Calculated properties

With HSE06 hybrid DFT, we obtain for lead replacing gallium in indium gallium selenide In3GaSe4 in P3m1 (1 out of 4) (remark: doubtful) a net spin magnetisation per cell of 0.467 μB and a maximum local spin moment of 0.072 μB.
Calculations on neutral interstitial chlorine in potassium nickel rhodium chloride KNiRhCl6 in P312 (27-atom supercell) with TM yield a net spin magnetisation per cell of 7 μB and a maximum local spin moment of 1.540 μB.
Calculations on Si substituting for N in r-BN in R3m (1 in 32) with SCAN+rVV10 yield a net spin magnetisation per cell of 1 μB and a maximum local spin moment of 0.262 μB.
With mBJ, we obtain for mercury replacing aluminum in AlB4N5 in I-4 (1 out of 4) a net spin magnetisation per cell of 1 μB and a maximum local spin moment of 0.146 μB.